DFT results

clean (100) surface of copper, surface Cu atom (bonded to 8 Cu, and to O of the adsorbate; 0.1 Å above the adsorbate-free surface's top heavy atom; one of 4 alike) beside reacted O3 (split into O (on Cu) and O2 (on Cu)), at a coverage of 0.99/nm²; PBEsol ΔSCF on r²SCAN+rVV10 geometries (remark: other products may be lower); core-level Cu 2p3/2 binding energy (from the Fermi level, calibrated to one measured line): 932.32 eV; core-level Cu 2p3/2 binding-energy shift (relative to the substrate's own line): -0.49 eV